DFT results

With ωB97X-D3(BJ), we obtain for the gas-phase reaction Ru(cyclo[CHCHCHCHN])(EtCp) + Si(OH)3(Si(OH)3) → Ru(cyclo[CHCHCHCHN])(Si(OH)3) + Si(OH)3(cyclo[C(CH2CH3)CHCHCHCH]) (second reactant: a molecular model of an oxygen vacancy, which is an Si-Si bond; surface modeled: silica) a Ru-Si distance (new bond in the first product) of 2.27 Å, a Ru-Si Mayer bond order (new bond in the first product) of 1.01 and a Hirshfeld charge on the Ru in the first product of 0.26 e.